{"compound": "beta-AgGaO₂", "method": "DFT (r2SCAN)", "average vibrational frequency of the silver atoms [cm⁻¹]": 74, "average vibrational frequency of the gallium atoms [cm⁻¹]": 245, "average vibrational frequency of the oxygen atoms [cm⁻¹]": 440}
{"compound": "LaMg₃Bi₃", "space_group": "No. 148", "method": "r2SCAN with spin–orbit coupling", "remark": "The undoped crystal's own electrons and holes change the coefficient by 10 μV/K or more up to 10¹⁸ per cm³ at 600 K and up to 10¹⁹ at 900 K, and the second set's often at heavier doping and lower temperature too. Those values hang on the gap, and on giving electrons and holes the same relaxation time. r2SCAN usually makes a gap too narrow. HSE06 gives these bands a gap of 0.48 eV", "300 K conductivity-to-relaxation-time ratio (undoped) [×10¹⁸ per Ω m s]": 0.00015, "600 K conductivity-to-relaxation-time ratio (undoped) [×10¹⁸ per Ω m s]": 0.069, "900 K conductivity-to-relaxation-time ratio (undoped) [×10¹⁸ per Ω m s]": 0.63}
{"compound": "Ho₂O₂S", "space_group": "No. 164", "method": "DFT (r2SCAN)", "⟨ħω_LO⟩ [meV]": 58}
{"compound": "chalcopyrite ZnSnN₂", "space_group": "No. 122", "system": "600 K", "method": "DFT (r2SCAN)", "phonon thermal conductivity in the a direction inside one 100 nm grain [W m-1 K-1]": 12, "lattice thermal conductivity κ_L of an individual 100 nm crystallite along the b axis [W m-1 K-1]": 12, "c-axis κ_ph within one 100 nm crystallite [W m-1 K-1]": 12}